Calculated properties

reaction Ta((CH3)3CN)(N(CH3)2)3(g) + 3 Al(CH3)3(g) → Al3Ta(s) + CH3C(CH2)CH3(g) + 3 CH3NCH2(g) + 4 C2H4(g) + HCN(g) + 7 H2(g) / RPBE//rev-vdW-DF2 (remark: this method missed its lab check, putting depositions too far uphill) / reaction energy without zero-point or thermal corrections 9.06 eV / Gibbs reaction energy at 200 °C, all gases at 1 bar each 0.59 eV / Gibbs reaction energy at 300 °C, all gases at 1 bar each -0.86 eV / Gibbs reaction energy at 400 °C, all gases at 1 bar each -2.31 eV
reaction Ru(Me-amd)2(CO)2(g) + 1/2 SiH(CH3)3(g) → Ru(s) + 1/2 Si(CH3)3(N(C(CH3)(NCH3))(CH3))(g) + 2 CH3NHCHCH2(g) + 2 CO(g) + 1/2 N2(g), Me-amd: N,N'-dimethylacetamidinate / r2SCAN+rVV10//rev-vdW-DF2 (remark: this method missed its lab check, putting depositions too far uphill) / reaction energy without zero-point or thermal corrections 2.75 eV / Gibbs reaction energy at 200 °C, all gases at 1 bar each 0.13 eV / Gibbs reaction energy at 300 °C, all gases at 1 bar each -0.38 eV / Gibbs reaction energy at 400 °C, all gases at 1 bar each -0.89 eV
reaction Ti(N(CH3)2)3Cp(g) + 15/4 [AlH(CH3)2]2(g) → TiAl(s) + 13/2 Al(CH3)3(g) + 3 HCN(g) + 7/2 CH4(g) / r2SCAN+rVV10//rev-vdW-DF2 (remark: this method missed its lab check, putting depositions too far uphill) / reaction energy without zero-point or thermal corrections 5.20 eV / Gibbs reaction energy at 200 °C, all gases at 1 bar each -1.77 eV / Gibbs reaction energy at 300 °C, all gases at 1 bar each -3.16 eV / Gibbs reaction energy at 400 °C, all gases at 1 bar each -4.53 eV
reaction 4 CoAl(s) + CoH(PF3)4(g) → 4 AlF3(s) + Co2P(s) + 3 CoP(s) + 1/2 H2(g) / rev-vdW-DF2 (remark: this method missed its lab check, putting depositions too far uphill) / reaction energy without zero-point or thermal corrections -19.78 eV / Gibbs reaction energy at 200 °C, all gases at 1 bar each -18.53 eV / Gibbs reaction energy at 300 °C, all gases at 1 bar each -18.26 eV / Gibbs reaction energy at 400 °C, all gases at 1 bar each -18.00 eV
reaction 2 NiCp2(g) + 3/2 SiH3Cl(g) → Ni2Si(s) + 4 CpH(g) + 1/2 SiHCl3(g) / RPBE//rev-vdW-DF2 (remark: this method missed its lab check, putting depositions too far uphill) / reaction energy without zero-point or thermal corrections -3.50 eV / Gibbs reaction energy at 200 °C, all gases at 1 bar each -3.95 eV / Gibbs reaction energy at 300 °C, all gases at 1 bar each -4.09 eV / Gibbs reaction energy at 400 °C, all gases at 1 bar each -4.21 eV
reaction 2 Co(iPr-dad)2(g) + 9 AlH3(N(CH3)3)(g) → Co2Al9(s) + 9 N(CH3)3(g) + 12 C2H4(g) + 8 HCN(g) + 35/2 H2(g), iPr-dad: 1,4-diisopropyl-1,4-diazabutadiene / r2SCAN+rVV10//rev-vdW-DF2 (remark: this method missed its lab check, putting depositions too far uphill) / reaction energy without zero-point or thermal corrections 21.54 eV / Gibbs reaction energy at 200 °C, all gases at 1 bar each -5.66 eV / Gibbs reaction energy at 300 °C, all gases at 1 bar each -10.67 eV / Gibbs reaction energy at 400 °C, all gases at 1 bar each -15.70 eV
reaction Rh(C2H4)2(acac)(g) + 3 NH3(g) → Rh(s) + 2 C2H4(g) + 3 HCN(g) + 2 CO(g) + 13/2 H2(g), acac: acetylacetonate / optB88-vdW//rev-vdW-DF2 (remark: this method missed its lab check, putting depositions too far uphill) / reaction energy without zero-point or thermal corrections 9.35 eV / Gibbs reaction energy at 200 °C, all gases at 1 bar each 1.29 eV / Gibbs reaction energy at 300 °C, all gases at 1 bar each -0.04 eV / Gibbs reaction energy at 400 °C, all gases at 1 bar each -1.37 eV
reaction 8 Al3Sc(s) + Sc(MeCp)3(g) → 6 Al4C3(s) + 9 ScH2(s) + 3/2 H2(g) / rev-vdW-DF2 (remark: this method missed its lab check, putting depositions too far uphill) / reaction energy without zero-point or thermal corrections -10.09 eV / Gibbs reaction energy at 200 °C, all gases at 1 bar each -10.74 eV / Gibbs reaction energy at 300 °C, all gases at 1 bar each -10.38 eV / Gibbs reaction energy at 400 °C, all gases at 1 bar each -10.03 eV
the reaction Mo(N(CH3)2)4(g) + 3 BH3(g) → Mo(s) + 3 BH2N(CH3)2(g) + HN(CH3)2(g) + H2(g) / optB88-vdW//rev-vdW-DF2 (remark: this method missed its lab check, putting depositions too far uphill) / reaction energy without zero-point or thermal corrections -6.34 eV / Gibbs reaction energy at 200 °C, all gases at 1 bar each -6.65 eV / Gibbs reaction energy at 300 °C, all gases at 1 bar each -6.75 eV / Gibbs reaction energy at 400 °C, all gases at 1 bar each -6.85 eV
reaction 27/2 NiSi2(s) + Ni(dmap)2(g) → 1/2 Si3N4(s) + 29/2 NiSi(s) + SiO2(s) + 10 SiC(s) + 12 H2(g), dmap: 1-dimethylamino-2-propoxide / r2SCAN+rVV10//rev-vdW-DF2 (remark: this method missed its lab check, putting depositions too far uphill) / reaction energy without zero-point or thermal corrections -12.01 eV / Gibbs reaction energy at 200 °C, all gases at 1 bar each -20.13 eV / Gibbs reaction energy at 300 °C, all gases at 1 bar each -21.27 eV / Gibbs reaction energy at 400 °C, all gases at 1 bar each -22.43 eV
reaction 3 Ir(EtCp)(cod)(g) + 5 SiH4(g) → Ir3Si5(s) + 3 cyclo[C(CHCH3)CHCHCHCH](g) + 6 C2H4(g) + 3 C2H2(g) + 5/2 H2(g) + 6 CH4(g), cod: 1,5-cyclooctadiene / r2SCAN+rVV10//rev-vdW-DF2 (remark: this method missed its lab check, putting depositions too far uphill) / reaction energy without zero-point or thermal corrections 0.47 eV / Gibbs reaction energy at 200 °C, all gases at 1 bar each -9.72 eV / Gibbs reaction energy at 300 °C, all gases at 1 bar each -11.80 eV / Gibbs reaction energy at 400 °C, all gases at 1 bar each -13.88 eV
reaction Ir(EtCp)(CO)2(g) + 1/2 O3(g) → Ir(s) + cyclo[C(CHCH3)CHCHCHCH](g) + 2 CO(g) + 1/2 O2(g) + 1/2 H2O(g) / optB88-vdW//rev-vdW-DF2 (remark: this method missed its lab check, putting depositions too far uphill) / reaction energy without zero-point or thermal corrections 0.41 eV / Gibbs reaction energy at 200 °C, all gases at 1 bar each -1.58 eV / Gibbs reaction energy at 300 °C, all gases at 1 bar each -1.96 eV / Gibbs reaction energy at 400 °C, all gases at 1 bar each -2.33 eV
reaction Sc(Me-amd)3(g) + 3 Al(CH3CH(CH2)CH3)3(g) → Al3Sc(s) + 9/2 CH3CH(CH3)CH3(g) + 9/2 CH3C(CH2)CH3(g) + 3 CH3CHNCH3(g) + 3 HCN(g) + 3/2 H2(g), Me-amd: N,N'-dimethylacetamidinate / r2SCAN+rVV10//rev-vdW-DF2 (remark: this method missed its lab check, putting depositions too far uphill) / reaction energy without zero-point or thermal corrections 8.94 eV / Gibbs reaction energy at 200 °C, all gases at 1 bar each -0.85 eV / Gibbs reaction energy at 300 °C, all gases at 1 bar each -2.68 eV / Gibbs reaction energy at 400 °C, all gases at 1 bar each -4.50 eV
reaction NbH3Cp2(g) + 4 SiH4(g) → NbSi2(s) + 2 cyclo[CH(SiH3)CHCHCHCH](g) + 13/2 H2(g) / r2SCAN+rVV10//rev-vdW-DF2 (remark: this method missed its lab check, putting depositions too far uphill) / reaction energy without zero-point or thermal corrections -0.55 eV / Gibbs reaction energy at 200 °C, all gases at 1 bar each -2.71 eV / Gibbs reaction energy at 300 °C, all gases at 1 bar each -3.12 eV / Gibbs reaction energy at 400 °C, all gases at 1 bar each -3.55 eV
the reaction Co(CH2CHCH2)(CO)3(g) + 2/3 Si3H8(g) → CoSi2(s) + 1/2 C2H4(g) + C2H2(g) + 3 CO(g) + 19/6 H2(g) / optB88-vdW//rev-vdW-DF2 (remark: this method missed its lab check, putting depositions too far uphill) / reaction energy without zero-point or thermal corrections 3.15 eV / Gibbs reaction energy at 200 °C, all gases at 1 bar each -0.92 eV / Gibbs reaction energy at 300 °C, all gases at 1 bar each -1.66 eV / Gibbs reaction energy at 400 °C, all gases at 1 bar each -2.41 eV
the reaction NiCp2(g) + 4 SiH2I2(g) → NiSi2(s) + 2 CpH(g) + 2 SiI4(g) + 3 H2(g) / r2SCAN+rVV10//rev-vdW-DF2 (remark: this method missed its lab check, putting depositions too far uphill) / reaction energy without zero-point or thermal corrections -1.87 eV / Gibbs reaction energy at 200 °C, all gases at 1 bar each -2.56 eV / Gibbs reaction energy at 300 °C, all gases at 1 bar each -2.71 eV / Gibbs reaction energy at 400 °C, all gases at 1 bar each -2.86 eV